Simulation summary

one Ti atom on free-standing monolayer 1H-MoS2 with two S vacancies, one in each face and as close as they can be, at 2% biaxial tension / RPBE on r2SCAN+rVV10 geometries (remark: the same calculation in r2SCAN+rVV10 missed its lab check) / binding strength at the deepest site, measured from the isolated atom (positive if bound) 4.70 eV / ΔE_TS for atom permeation, referenced to the gas-phase atom -1.83 eV / energy relative to an adatom on the pristine sheet at its deepest site -2.59 eV / energy relative to an adatom on the pristine sheet at the transition state for passing through 0.28 eV
one Ti atom on free-standing monolayer 1H-WS2 with two neighbouring S vacancies in the upper face / RPBE on r2SCAN+rVV10 geometries (remark: the same calculation in r2SCAN+rVV10 missed its lab check) / binding strength at the deepest site, measured from the isolated atom (positive if bound) 4.63 eV / ΔE_TS for atom permeation, referenced to the gas-phase atom -0.45 eV / energy relative to an adatom on the pristine sheet at its deepest site -3.09 eV / energy relative to an adatom on the pristine sheet at the transition state for passing through 1.09 eV
cubic copper (space group Fm-3m), interstitial H paired with Mo substituting for Cu, 108-site supercell / RPBE on rescaled r2SCAN geometries (remark: not checked against measurements) / binding energy (most stable structure identified, positive for attraction and negative for repulsion) 0.266 eV
cubic molybdenum (space group Im-3m), complex of two aluminum atoms replacing two molybdenum atoms, 108-site supercell / RPBE on rescaled r2SCAN geometries (remark: the same calculation in r2SCAN missed its lab check on indium's pairs in Cu and Ag; may not be converged with the k-mesh) / binding energy (most stable structure identified, positive for attraction and negative for repulsion) 0.023 eV
one Ni atom on free-standing pristine graphene, at 2% biaxial tension / r2SCAN+rVV10 (remark: this method missed its lab check) / binding strength at the deepest site, measured from the isolated atom (positive if bound) 1.43 eV / ΔE_TS for atom permeation, referenced to the gas-phase atom 5.44 eV / energy at the most stable site relative to bulk Ni 3.42 eV / energy change on moving one Ni atom from the bulk to the transition state for crossing the sheet 10.28 eV
Cd/1H-WSe₂ free-standing monolayer with one Se2 double vacancy, both Se atoms of a column removed (one Cd atom) / RPBE on r2SCAN+rVV10 geometries (remark: the same calculation in r2SCAN+rVV10 missed its lab check) / binding strength at the deepest site, measured from the isolated atom (positive if bound) -0.18 eV / ΔE_TS for atom permeation, referenced to the gas-phase atom 3.96 eV / energy relative to an adatom on the pristine sheet at its deepest site 0.04 eV / energy relative to an adatom on the pristine sheet at the transition state for passing through 3.81 eV
lone V atom on free-standing graphene with a 4-vacancy cluster comprising one C site and its three adjacent sites / HSE06+rVV10 on r2SCAN+rVV10 geometries (remark: the same calculation in r2SCAN+rVV10 missed its lab check) / binding strength at the deepest site, measured from the isolated atom (positive if bound) 4.18 eV / energy relative to an adatom on the pristine sheet at its deepest site -3.42 eV
lone Zr atom on a substrate-free pristine 1H-WS₂ single layer / r2SCAN+rVV10 (remark: this method missed its lab check) / binding strength at the deepest site, measured from the isolated atom (positive if bound) 2.22 eV / ΔE_TS for atom permeation, referenced to the gas-phase atom 1.32 eV / energy at the most stable site relative to bulk Zr 3.73 eV / energy change on moving one Zr atom from the bulk to the transition state for crossing the sheet 7.28 eV
Re/1H-WS₂ free-standing monolayer with one S2 double vacancy, both S atoms of a column removed (one Re atom) / rev-vdW-DF2 on r2SCAN+rVV10 geometries (remark: the same calculation in r2SCAN+rVV10 missed its lab check; a second code binds it more weakly) / binding strength at the deepest site, measured from the isolated atom (positive if bound) 4.23 eV / ΔE_TS for atom permeation, referenced to the gas-phase atom -1.58 eV
Ta adatom on free-standing 1L 1H-WSe₂ with a WSe6 nanopore (one W and all six Se bonded to it absent) / r2SCAN+rVV10 (remark: this method missed its lab check; the empty opening is metastable) / binding strength at the deepest site, measured from the isolated atom (positive if bound) 9.66 eV / energy at the most stable site relative to bulk Ta -1.35 eV / energy relative to an adatom on the pristine sheet at its deepest site -7.67 eV
Pt adatom on free-standing 1H-MoSe₂ monolayer with a MoSe_3 vacancy cut from the upper face, one Mo removed with three of its Se neighbours / r2SCAN+rVV10 (remark: this method missed its lab check) / binding strength at the deepest site, measured from the isolated atom (positive if bound) 6.69 eV / energy at the most stable site relative to bulk Pt -0.58 eV / energy relative to an adatom on the pristine sheet at its deepest site -3.71 eV
one Co atom on a free-standing 1H-WSe₂ sheet with an O impurity on one Se site of the upper surface / RPBE on r2SCAN+rVV10 geometries (remark: the same calculation in r2SCAN+rVV10 missed its lab check) / binding strength at the deepest site, measured from the isolated atom (positive if bound) 1.19 eV / ΔE_TS for atom permeation, referenced to the gas-phase atom 0.56 eV / energy relative to an adatom on the pristine sheet at its deepest site 0.11 eV / energy relative to an adatom on the pristine sheet at the transition state for passing through 1.86 eV
Na adatom on a free-standing graphene monolayer with one missing C atom / RPBE on r2SCAN+rVV10 geometries (remark: the same calculation in r2SCAN+rVV10 missed its lab check) / binding strength at the deepest site, measured from the isolated atom (positive if bound) 1.87 eV / ΔE_TS for atom permeation, referenced to the gas-phase atom 3.92 eV / energy relative to an adatom on the pristine sheet at its deepest site -1.43 eV / energy relative to an adatom on the pristine sheet at the transition state for passing through 4.36 eV
lone Ru atom on free-standing graphene with a triangular tetravacancy (central C and its three neighbours missing) singly H-terminated at its 6 rim sites / rev-vdW-DF2 on r2SCAN+rVV10 geometries (remark: the same calculation in r2SCAN+rVV10 missed its lab check; a lower state that displaces an atom of the sheet isn't counted) / binding strength at the deepest site, measured from the isolated atom (positive if bound) 3.54 eV / energy relative to an adatom on the pristine sheet at its deepest site -1.72 eV
one O atom on free-standing graphene with a single C vacancy / rev-vdW-DF2 on r2SCAN+rVV10 geometries (remark: barely checked against measurements) / energy released on binding the free atom at its most stable site 7.89 eV / energy relative to ½ O2 (at its deepest site) -4.83 eV / energy relative to an adatom on the pristine sheet (at its deepest site) -5.71 eV
one Cu adatom on freestanding intact graphene with the in-plane lattice expanded by 4% biaxially / r2SCAN+rVV10 (remark: this method missed its lab check) / binding strength at the deepest site, measured from the isolated atom (positive if bound) 0.78 eV / ΔE_TS for atom permeation, referenced to the gas-phase atom 5.95 eV / energy at the most stable site relative to bulk Cu 3.36 eV / energy change on moving one Cu atom from the bulk to the transition state for crossing the sheet 10.08 eV
Al adatom on free-standing 1H-WSe₂ monolayer with a WSe_3 vacancy cut from the upper face, one W removed with three of its Se neighbours / r2SCAN+rVV10 (remark: this method missed its lab check) / binding strength at the deepest site, measured from the isolated atom (positive if bound) 4.34 eV / ΔE_TS for atom permeation, referenced to the gas-phase atom -2.61 eV / energy at the most stable site relative to bulk Al -0.61 eV / energy change on moving one Al atom from the bulk to the transition state for crossing the sheet 1.12 eV / energy relative to an adatom on the pristine sheet at its deepest site -3.39 eV / energy relative to an adatom on the pristine sheet at the transition state for passing through -1.66 eV
one Au atom on free-standing monolayer h-BN with a single B vacancy, at 6% biaxial tension / r2SCAN+rVV10 (remark: this method missed its lab check) / binding strength at the deepest site, measured from the isolated atom (positive if bound) 4.55 eV / ΔE_TS for atom permeation, referenced to the gas-phase atom -4.12 eV / energy at the most stable site relative to bulk Au -0.74 eV / energy change on moving one Au atom from the bulk to the transition state for crossing the sheet -0.31 eV / energy relative to an adatom on the pristine sheet at its deepest site -3.88 eV / energy relative to an adatom on the pristine sheet at the transition state for passing through -3.45 eV
Sr adatom on free-standing 1L 1H-MoS₂ with a MoS6 nanopore (one Mo and all six S bonded to it absent) / HSE06+rVV10 on r2SCAN+rVV10 geometries (remark: the same calculation in r2SCAN+rVV10 missed its lab check; the empty opening is metastable) / binding strength at the deepest site, measured from the isolated atom (positive if bound) 5.50 eV / ΔE_TS for atom permeation, referenced to the gas-phase atom -4.41 eV / energy relative to an adatom on the pristine sheet at its deepest site -3.86 eV / energy relative to an adatom on the pristine sheet at the transition state for passing through -2.77 eV
one Sn atom on a free-standing 1H-WS₂ sheet with an isolated W vacancy / rev-vdW-DF2 on r2SCAN+rVV10 geometries (remark: the same calculation in r2SCAN+rVV10 missed its lab check) / binding strength at the deepest site, measured from the isolated atom (positive if bound) 4.43 eV / ΔE_TS for atom permeation, referenced to the gas-phase atom -2.71 eV / energy relative to an adatom on the pristine sheet at its deepest site -3.40 eV / energy relative to an adatom on the pristine sheet at the transition state for passing through -1.68 eV
lone Sb atom on free-standing graphene with a triangular tetravacancy (central C and its three neighbours missing) singly H-terminated at its 6 rim sites / r2SCAN+rVV10 (remark: this method missed its lab check) / binding strength at the deepest site, measured from the isolated atom (positive if bound) 0.76 eV / ΔE_TS for atom permeation, referenced to the gas-phase atom 0.54 eV / energy at the most stable site relative to bulk Sb 2.03 eV / energy change on moving one Sb atom from the bulk to the transition state for crossing the sheet 3.33 eV / energy relative to an adatom on the pristine sheet at its deepest site -0.59 eV / energy relative to an adatom on the pristine sheet at the transition state for passing through 0.71 eV
one Na atom on free-standing monolayer 1H-WSe2 with two neighbouring Se vacancies in the upper face / HSE06+rVV10 on r2SCAN+rVV10 geometries (remark: the same calculation in r2SCAN+rVV10 missed its lab check) / binding strength at the deepest site, measured from the isolated atom (positive if bound) 2.13 eV / ΔE_TS for atom permeation, referenced to the gas-phase atom 4.00 eV / energy relative to an adatom on the pristine sheet at its deepest site -1.40 eV / energy relative to an adatom on the pristine sheet at the transition state for passing through 4.73 eV
one Rh atom on free-standing monolayer 1H-MoS₂ with one S vacancy in the top face, under 4% biaxial tensile strain / HSE06+rVV10 on r2SCAN+rVV10 geometries (remark: the same calculation in r2SCAN+rVV10 missed its lab check) / binding strength at the deepest site, measured from the isolated atom (positive if bound) 4.82 eV / ΔE_TS for atom permeation, referenced to the gas-phase atom -2.54 eV / energy relative to an adatom on the pristine sheet at its deepest site -1.97 eV / energy relative to an adatom on the pristine sheet at the transition state for passing through 0.31 eV
one Co atom on free-standing pristine graphene, at 6% biaxial tension / HSE06+rVV10 on r2SCAN+rVV10 geometries (remark: the same calculation in r2SCAN+rVV10 missed its lab check) / binding strength at the deepest site, measured from the isolated atom (positive if bound) 0.72 eV / ΔE_TS for atom permeation, referenced to the gas-phase atom 2.04 eV